According to r2SCAN, CeMnSe₃ (P2₁/m) has an average volume per atom of 24 Å³ per atom.
At the r2SCAN level, ReTc (P-6m2) shows an average volume per atom of 14 Å³ per atom.
According to r2SCAN, TlCuZrSe2S (Cmcm) has an average volume per atom of 23 Å³ per atom.
According to r2SCAN, Mg₃Ni₂CuIn₃ (P6̄2m) has an average volume per atom of 17 Å³ per atom.
At the r2SCAN level, ScAu5Zn4 (P4/mmm) shows an average volume per atom of 16 Å³ per atom.
At the r2SCAN level, YAg₂CuF₈ (P1̄) shows an average volume per atom of 14 Å³ per atom.
At the r2SCAN level, NbV₆Mo (Amm2) shows an average volume per atom of 14 Å³ per atom.
According to r2SCAN+U, CsIn2NpI6 (R3) has an average volume per atom of 51 Å³ per atom.